Calculated properties

* amorphous oxide with a metal composition of In:Ga:Zn = 1:3:2, O atom (bonded to 1 In, 2 Ga and 1 Zn; 2.50 Å from the defect) at an O vacancy (charge +2; the missing O was bonded to 2 In, 1 Ga and 1 Zn; nearest metals Ga at 2.1 Å, In at 2.3 Å, Zn at 2.5 Å, In at 2.7 Å and Ga at 3.6 Å): HSE06 on r2SCAN geometries (remark: such values missed their lab check; a learned potential made the glass; includes a lasting rearrangement of the glass; the sign means little, as η is near 1) ¹⁷O quadrupole coupling constant (C_Q) 1.25 MHz
* cuprite Cu2O, O vacancy complexed with the H interstitial, charge +1, D2d but nearly Td symmetry, local vibrational mode: the highest of 2, 2-fold degenerate: HSE06 at r2SCAN's lattice (remark: the H fills the vacancy) harmonic frequency calculated in the 72-atom host supercell with one k-point 1269 cm^-1
* m-HfO2 (001) slab in vacuum (P21/c, 7 cation layers), without adsorbed species: r2SCAN+rVV10 (remark: not checked against measurements) cation Bader charge averaged over cation layer 1 on both sides (layer 1 = outermost) 2.59 e, cation Bader charge averaged over cation layer 2 on both sides (layer 1 = outermost) 2.65 e, cation Bader charge averaged over cation layer 3 on both sides (layer 1 = outermost) 2.65 e, cation Bader charge averaged over cation layer 4 on both sides (layer 1 = outermost) 2.65 e
* scission of surface-bound CC(O)CHC(CF2)O into surface-bound CHC(CF2)O and CCO on Cu(111): rev-vdW-DF2 (remark: a lower path, on which other bonds change too, may exist) transition-state C–C bond length for the bond being broken 2.06 Å, magnitude of the TS imaginary frequency with the slab atoms held fixed 371 cm^-1, Bader charge on the adsorbate in the transition state (net) -1.51 e, change in forward activation energy on including zero-point energy -0.08 eV